First-principles data

## Mg2GeSiN4 (Pc, no. 7)
PBEsol results
formation energy per atom: -1.0 eV per atom

## clinosafflorite (CoAs2)
PET-OMat-S (machine-learned potential) results
formation energy per atom: -0.3 eV per atom
experimental value: formation enthalpy -92.1 kJ/mol